At the r2SCAN meta-GGA level, Vac_Ba^0 in BaMn2Ge2 in I4/mmm (Ba-rich) shows a formation energy of 3.57 eV.

According to r2SCAN meta-GGA, Vac_O^0 in Ba4Zr3TiO12 in I4mm (2a position, fractional coordinates 0, 0, 0.51, oxygen-rich environment) has a formation energy of 6.12 eV.

At the r2SCAN meta-GGA level, a neutral Ti vacancy in Ti3O in P312 (site 6l at 0.33 0.01 0.58, Ti-rich) shows a formation energy of 2.90 eV.

At the r2SCAN+U level, a neutral Pd vacancy in PdCrO2 in R-3m (Pd-rich) shows a formation energy of 1.55 eV.

According to r2SCAN meta-GGA, Vac_Ir^0 in IrB in Cmcm (Ir-rich) has a formation energy of 3.02 eV.

At the r2SCAN meta-GGA level, a neutral Ta vacancy in Ta3N5 in Cmcm (site 8f at 0 0.13 0.56, Ta-rich) shows a formation energy of 8.74 eV.

According to r2SCAN+rVV10, Vac_Hg^0 in Ag2HgSnS4 in I-42m (Hg-rich) has a formation energy of 1.76 eV.

At the r2SCAN+U level, Vac_O^0 in pyrolusite (MnO2) (O-rich) shows a formation energy of 2.72 eV.

According to r2SCAN+rVV10, Vac_Se^0 in MgHgSe2 in R3m (3a position, fractional coordinates 0, 0, 0.88, selenium-rich environment) has a formation energy of 1.80 eV.

According to r2SCAN meta-GGA, Va_Ge^0 in V3GeC in Cmcm (Ge-rich) has a formation energy of 2.69 eV.

At the r2SCAN meta-GGA level, Vac_H^0 in gamma-ZrNiH3 (8f site at (0, 0.31, 0.5), H-rich conditions) shows a formation energy of 0.60 eV.

At the r2SCAN meta-GGA level, Vac_N^0 in marcasite-type RuN2 (N-rich) shows a formation energy of 1.21 eV.

According to r2SCAN meta-GGA, Vac_La^0 in LaNi2Si2 in I4/mmm (La-rich) has a formation energy of 4.73 eV.

At the r2SCAN meta-GGA level, Vac_O^0 in 3R-AgRhO2 (O-rich) shows a formation energy of 2.75 eV.

At the r2SCAN meta-GGA level, Vac_As^0 in chalcopyrite MgSiAs2 (As-rich) shows a formation energy of 3.12 eV.

At the r2SCAN meta-GGA level, Vac_Mg^0 in Mg3Ni20B6 in Fm-3m (4a position, fractional coordinates 0, 0, 0, magnesium-rich environment) shows a formation energy of 1.67 eV.